Computed values

With HISS, we obtain for interstitial H in amorphous In-Ge-O with an In/Ge atomic ratio of 5/1 (Fermi level at the conduction band minimum, against ½H2) (remark: a learned potential made the glass; not checked against measurements) a σ(E_f) over sites, q = +1 of 0.35 eV and a σ(E_form) over sites (q = -1, hydride only at q = -1) of 0.29 eV.
Calculations on a freestanding (001)-oriented Hf₀.₅Zr₀.₅O₂ thin film 3 cation layers thick, cut from the ferroelectric orthorhombic Pca2_1 phase (polar axis c, Hf and Zr in alternate planes, with 1 × (OH⁻ added on the positive face and H⁺ added on the negative face) per 26 Å² cell) with LDA on r²SCAN+rVV10 geometries (remark: not checked against measurements; the bare film is only metastable) yield a H₂O uptake energy of the bare film, normalised to the number of charge pairs placed on its faces (negative if favourable) of -3.740 eV.